Simulation summary

Within r²SCAN, nickel iron oxide (Ni₂FeO₄) (space group Fd3̄m) is found to have a lowest of the three principal plasma energies of 1.83 eV, an intermediate principal plasma energy normalized to the largest of 1, a solar absorptance of a flat surface of 68 %, a visible light transmission (VLT) at 10 nm film thickness of 56 %, a plasmonic FOM (−Re ε/Im ε) at 633 nm of 0.00 and a reflectivity R(λ = 633 nm) of 27 %. Within r²SCAN+rVV10, Cs₂TeS₂(110) surface (space group Cmc2₁) is found to have a surface formation energy of 0.29 J m-2. ordered MgSe₀.₅S₀.₅ (space group P4̄m2) was studied in phonons at Γ and the response to a field (r²SCAN), where its static dielectric constant ε_s (AMSET input) equals 6.5 and its effective polar optical phonon energy equals 48 meV. Within r²SCAN, Sn₃Fe₂CdCu₆S₁₂(116) surface (space group I4̄) (remark: may be polar) is found to have a surface formation energy of 0.44 J m-2.